DFT results

[r²SCAN+D3(BJ)] Hf2Zr2S5Te3 in No. 6, -1.2% uniaxial strain along [001]: longest distance from Hf to its first shell of neighbours = 2.887 Å, mean transverse strain = 0.260 %
[r2SCAN] HfTa2TiO8 in No. 10, at 5 GPa: longest distance from Hf to its first shell of neighbours = 2.073 Å, change in volume = -2.124 %
[HSE06] Zr2Hf2S7Se in No. 8, at 2 GPa: longest distance from Hf to its first shell of neighbours = 2.659 Å, change in volume = -4.033 %
[rev-vdW-DF2] Sn2HfF8 in No. 12, +0.75% biaxial strain in the (001) plane: longest distance from Hf to its first shell of neighbours = 2.015 Å, strain normal to the (001) plane = -1.139 %
[r2SCAN] Hf2CoSi2 in No. 12, +3% biaxial strain in the (001) plane: longest distance from Hf to its first shell of neighbours = 3.459 Å, strain normal to the (001) plane = -1.722 %
[r2SCAN] HfAlGe in Cmcm, +1.5% biaxial strain in the (001) plane: longest distance from Hf to its first shell of neighbours = 3.337 Å, strain normal to the (001) plane = -1.301 %
[r2SCAN] HfZr5GaSb2 in No. 38, -3% biaxial strain in the (001) plane: longest distance from Hf to its first shell of neighbours = 3.374 Å, strain normal to the (001) plane = 2.479 %
[r2SCAN] HfZrNi2Au in No. 65, +2% biaxial strain in the (001) plane: longest distance from Hf to its first shell of neighbours = 2.661 Å, strain normal to the (001) plane = -2.234 %
[r²SCAN+rVV10] HfSnPt2S8 in No. 10, +1% biaxial strain in the (001) plane: longest distance from Hf to its first shell of neighbours = 2.575 Å, strain normal to the (001) plane = -1.197 %
[r2SCAN] Ag2HfSe3 in No. 12, at 2 GPa: longest distance from Hf to its first shell of neighbours = 3.210 Å, change in volume = -4.800 %
[r2SCAN] HfRh5 in No. 65, +1% biaxial strain in the (001) plane: longest distance from Hf to its first shell of neighbours = 2.796 Å, strain normal to the (001) plane = -0.994 %
[r2SCAN] HfZr2Ni4Ge4 in No. 71, +1% uniaxial strain along [100]: longest distance from Hf to its first shell of neighbours = 2.758 Å, mean transverse strain = -0.282 %
[HSE06] Cu4Cd2HfSnS8 in Amm2, -1.6% uniaxial strain along [100]: longest distance from Hf to its first shell of neighbours = 2.398 Å, mean transverse strain = 0.556 %
[PBEsol] monoclinic HfO2 in P21/c, -0.75% biaxial strain in the (001) plane: longest distance from Hf to its first shell of neighbours = 2.224 Å, strain normal to the (001) plane = 0.713 %
[HSE06+D3] hafnium triselenide in No. 63, +0.5% biaxial strain in the (010) plane: longest distance from Hf to its first shell of neighbours = 2.864 Å, strain normal to the (010) plane = -0.247 %
[r2SCAN] ordered Hf0.25Ti0.75O2 in No. 8, -2% biaxial strain in the (100) plane: longest distance from Hf to its first shell of neighbours = 2.159 Å, strain normal to the (100) plane = 2.997 %
[r2SCAN] Nb3HfO8 in No. 47: longest distance from Hf to its first shell of neighbours = 2.067 Å
[r2SCAN] HfRhPb in No. 62, +1.5% uniaxial strain along [100]: longest distance from Hf to its first shell of neighbours = 3.576 Å, mean transverse strain = -0.403 %
[r2SCAN] Hf2Ti2In in No. 47, +1% biaxial strain in the (001) plane: longest distance from Hf to its first shell of neighbours = 3.239 Å, strain normal to the (001) plane = -0.964 %
[HSE06] hafnium orthosilicate in No. 65, +1.2% biaxial strain in the (010) plane: longest distance from Hf to its first shell of neighbours = 2.087 Å, strain normal to the (010) plane = -0.180 %
[r²SCAN+D3(BJ)] HfSTe in Aem2: longest distance from Hf to its first shell of neighbours = 2.538 Å
[PBEsol] CeCuHf2N4 in No. 63, +2.4% biaxial strain in the (001) plane: longest distance from Hf to its first shell of neighbours = 2.330 Å, strain normal to the (001) plane = -1.322 %
[r2SCAN] MgHfTiO5 in No. 36: longest distance from Hf to its first shell of neighbours = 2.221 Å
[r2SCAN] HfZr3Ni2Ge2Si2 in No. 8, -1.5% biaxial strain in the (010) plane: longest distance from Hf to its first shell of neighbours = 2.967 Å, strain normal to the (010) plane = 1.402 %